{"compound": "an O vacancy with added 2 H near the interface of Al2O3 on As-terminated GaAs(001)", "system": "1.8 Å into the amorphous Al2O3 from interface 1, the upper As-terminated (001) face of GaAs against Al2O3", "method": "DFT-r2SCAN", "remark": "one site in one model; not checked against measurements", "binding energy (positive if bound) relative to 2 separate atoms of interstitial H 4.4 Å into the amorphous Al2O3 (Fermi level at the VBM of GaAs) [eV]": 1.11, "binding energy (positive if bound) relative to 2 separate atoms of interstitial H 4.4 Å into the amorphous Al2O3 (Fermi level at mid-gap of GaAs) [eV]": 0.26, "binding energy (positive if bound) relative to 2 separate atoms of interstitial H 4.4 Å into the amorphous Al2O3 (Fermi level at the CBM of GaAs) [eV]": -0.59}